Q: What does HSE06 give for Li2CaI4 (C2/m)?
A: The shortest interatomic distance is 2.733 angstrom.

Task: estimate the r²SCAN result for monoclinic MoSi3C4 (Cm).
Answer: shortest interatomic distance 1.867 angstrom